Computed values

revPBE0 predicts that Cu2HgAl2S5 (Cm) (Cm order with 53% unlike pairs) (remark: doubtful: it includes the strain energy of another functional's geometry) has an E − E(Cm order, 68% unlike pairs) of 66.19 meV atom⁻¹.